Simulation summary

[GGA-PBE] Zn3Al5Au4 (space group P-42m, No. 111): lattice constant a = 6.124 Å, lattice constant c = 5.994 Å
[SCAN] KSbSe2 (001) surface (space group P2/c, No. 13), 18.8 Å film: electron affinity = 3.88 eV
[GGA-PBE] Pb2SSe (space group R-3m), Cl substituting for S, 1 in 7: substitution energy = -0.25 eV
[GGA-PBEsol] SnGeSb4Se8, ultrathin sheet: lattice constant a = 3.991 Å, lattice constant b = 6.923 Å, height between the outermost atoms = 10.45 Å
[GGA-PBE] rutile HfO2 (space group P42/mnm), (100) surface, 9.6 Å film: electron affinity = 3.35 eV; vs experiment: HfO2 (phase not stated): electron affinity = 2.7 eV
[PET-MAD-S 1.6 (machine-learned potential)] TaSiC2 (space group P63mc, No. 186), neutral point defect Si_Ta, 32-atom cell, from the pure elements: formation energy = -0.10 eV
[HSE06@PBE] ZnCdSe2 (11-20) surface (space group P3m1, No. 156), 4.1 Å film: electron affinity = 3.20 eV
[PET-OMat-S+D3(BJ) (machine-learned potential)] SrSiN2 (010) surface (space group P21/c, No. 14), 3.6 Å film: surface energy = 1.64 J/m²
[GGA-PBE] Na2K2SiGeAs4 (space group C2, No. 5): energy of mixing from KNaGeAs2 and KNaSiAs2 in the Ima2 structure = 0.826 meV/atom
[GGA-PBEsol] Be2Mn (space group P63/mmc), (10-10) surface, 10.7 Å film (remark: doubtful): calculated band gap = 0.00 eV
[PBE+D3(BJ)] Hf2N2ClBr (space group R3m, No. 160), neutral point defect Va_N (site 2 of 2), 24-atom cell: mean outward shift of the defect site's first shell of neighbours = 0.011 Å, largest shift of a host atom = 0.089 Å
[r²SCAN] Co3Ga (space group P63/mmc), (0001) surface, 4.0 Å film: work function = 4.74 eV